DFT results

According to PBEsol, CoCrV<sub>2</sub> (P4/mmm) has a shear sound speed (polycrystalline) of 3.256 km/s and a Debye characteristic temperature from elastic data of 479.9 K.
According to PET-OMAD-S (machine-learned potential), Au<sub>2</sub>Pd<sub>6</sub>Nb (Immm) has a shear sound speed (polycrystalline) of 2.262 km/s and a Debye characteristic temperature from elastic data of 304.9 K.
According to r2SCAN, Nb2MoSiGe (Pmc21) has a shear sound speed (polycrystalline) of 3.804 km/s and a Debye characteristic temperature from elastic data of 502.1 K.
According to PET-OMAD-S (machine-learned potential), In<sub>3</sub>Tl<sub>5</sub>Te<sub>4</sub> (P3m1) has a shear sound speed (polycrystalline) of 1.196 km/s and a Debye characteristic temperature from elastic data of 125.2 K.
According to PET-MAD-S 1.6 (machine-learned potential), SnAu<sub>2</sub>Pd<sub>3</sub>As<sub>2</sub> (Cm) (remark: doubtful: it relaxed to a cell whose proportions differ from the given one's by over 8%) has a shear sound speed (polycrystalline) of 1.268 km/s and a Debye characteristic temperature from elastic data of 162.8 K.
According to PBEsol, Au<sub>2</sub>PdCr (P4/mmm) has a shear sound speed (polycrystalline) of 1.898 km/s and a Debye characteristic temperature from elastic data of 254.5 K.
At the r2SCAN level, In<sub>4</sub>Sb<sub>3</sub>P (P-43m) shows a shear sound speed (polycrystalline) of 2.096 km/s and a Debye characteristic temperature from elastic data of 217.7 K.
According to PET-OMat-S (machine-learned potential), Hf5ZrCoIn2 (Amm2) has a shear sound speed (polycrystalline) of 2.117 km/s and a Debye characteristic temperature from elastic data of 254.8 K.
According to MACE-MPA-0 (machine-learned potential), GaAlCo<sub>6</sub>Fe<sub>4</sub> (C2/m) has a shear sound speed (polycrystalline) of 3.490 km/s and a Debye characteristic temperature from elastic data of 509.9 K.
According to r2SCAN, GaIn<sub>3</sub>AsPSb<sub>2</sub> (Amm2) has a shear sound speed (polycrystalline) of 2.271 km/s and a Debye characteristic temperature from elastic data of 243.8 K.
According to PET-OMat-S (machine-learned potential), Pd<sub>4</sub>Fe<sub>2</sub>Se<sub>3</sub>S (Cm) has a shear sound speed (polycrystalline) of 2.189 km/s and a Debye characteristic temperature from elastic data of 291.9 K.
At the PBEsol level, AuCoBaP (P4/nmm) shows a shear sound speed (polycrystalline) of 1.984 km/s and a Debye characteristic temperature from elastic data of 240.9 K.